First-principles data

According to DFT-PBEsol, NaLiRaSnSe4 (space group I-4) has a calculated smallest valence-to-conduction band gap at the same k-point of 1.912 eV.

At the evGW@r2SCAN level, C₁₀H₁₂N₂ (space group P2₁/c, #14) (at 1 GPa) shows a calculated smallest valence-to-conduction band gap at the same k-point of 6.811 eV.

At the SCAN0 level, trigonal GeSb₄Te₇ (+4.5% shear strain between [0001] and [1-100]) (remark: doubtful) shows a calculated smallest valence-to-conduction band gap at the same k-point of 1.087 eV.

According to r2SCAN+D3(BJ), AlS₂ (space group P-1, #2) has a calculated smallest valence-to-conduction band gap at the same k-point of 2.001 eV.

According to HSE06+D3, MnO₃Cl (space group Cmc2₁, #36) (at 6 GPa) has a calculated smallest valence-to-conduction band gap at the same k-point of 2.795 eV.

At the rev-vdW-DF2 level, TiZr₂S₅Se (space group Cm, #8) (-1.5% biaxial strain in the (001) plane) shows a calculated smallest valence-to-conduction band gap at the same k-point of 0.447 eV.

According to SCAN, In₂Al₄As₅Sb (space group P3m1, #156) has a calculated smallest valence-to-conduction band gap at the same k-point of 0.673 eV.

At the HSE06@PBE level, hexagonal LiIO₃ (-1% uniaxial strain along [0001]) shows a calculated smallest valence-to-conduction band gap at the same k-point of 4.894 eV.

At the r2SCAN+D3(BJ) level, C₃H₉ClSi (space group P2₁/m, #11) shows a calculated smallest valence-to-conduction band gap at the same k-point of 6.474 eV.

According to B3LYP, CuBr₃ (space group R-3m, #166) has a calculated smallest valence-to-conduction band gap at the same k-point of 0.784 eV.

At the ωB97X level, CdCN₂ (space group R-3m, #166) (-2.4% biaxial strain in the (0001) plane, other dimensions held) shows a calculated smallest valence-to-conduction band gap at the same k-point of 8.561 eV.

According to HSE12, KTlCl₄ (space group I4₁/a, #88) (+4.5% biaxial strain in the (100) plane) has a calculated smallest valence-to-conduction band gap at the same k-point of 4.216 eV.

In the lab, MgO (NaCl type, Fm-3m) at ambient pressure shows a band gap of 8.0 eV. According to DFT-HSE06, B2 MgO (at 16 GPa) has a calculated smallest valence-to-conduction band gap at the same k-point of 6.388 eV and a directional harmonic mean hole mass ⟨1/mh*⟩⁻¹ of 1.008 m_0.

At the DD-RSH-CAM level, C14H9I (space group Pnma) (at 3 GPa) shows a calculated smallest valence-to-conduction band gap at the same k-point of 3.825 eV.

At the DFT-HSE06 level, BAl3P3As (space group P3m1) shows a calculated smallest valence-to-conduction band gap at the same k-point of 1.326 eV, a Voigt–Reuss–Hill shear modulus of 53.33 GPa, a Young's modulus (Voigt–Reuss–Hill average) of 134.6 GPa, an elastic stiffness c11 of 160.9 GPa, an elastic stiffness c12 of 56.10 GPa and an elastic stiffness c13 of 47.24 GPa.

According to SCAN+rVV10, Sr₂LiAgP₂ (space group Pmm2, #25) has a calculated smallest valence-to-conduction band gap at the same k-point of 0.217 eV.

According to DFT-HSE06, MgAlInSiO₆ (space group R3, #146) has a calculated smallest valence-to-conduction band gap at the same k-point of 5.603 eV and a directional harmonic mean hole mass ⟨1/mh*⟩⁻¹ of 1.995 m_0.

According to PBE0@PBE, Y₂TaNbO₈ (space group Pnc2, #30) (at 12 GPa) has a calculated smallest valence-to-conduction band gap at the same k-point of 5.850 eV.

At the HSEsol level, Sc₅InN₆ (space group P4/mmm, #123) (-2% biaxial strain in the (001) plane) shows a calculated smallest valence-to-conduction band gap at the same k-point of 1.043 eV.

At the DD-r2SCANH level, Na₂Ba₂UO₂S₄ (space group P-1, #2) shows a calculated smallest valence-to-conduction band gap at the same k-point of 3.168 eV.

According to HISS+SOC, IAtCl₂ (space group P-1, #2) has a calculated smallest valence-to-conduction band gap at the same k-point of 1.626 eV and a directional harmonic mean hole mass ⟨1/mh*⟩⁻¹ of 1.490 m_0.

According to DFT (LDA), Sn₃Zr₂SSe₉ (space group P3m1, #156) (+3% uniaxial strain along [11-20]) (remark: doubtful: the gap is so narrow that the bands may be crossed or inverted) has a calculated smallest valence-to-conduction band gap at the same k-point of 0.676 eV.

At the HSE06@PBE level, an atomically thin sheet of SnZnSe₂ (+1.2% biaxial strain in its plane) shows a calculated smallest valence-to-conduction band gap at the same k-point of 2.087 eV.

At the BLYP level, MgCdZn₅O₇ (space group R3m, #160) shows a calculated smallest valence-to-conduction band gap at the same k-point of 0.686 eV.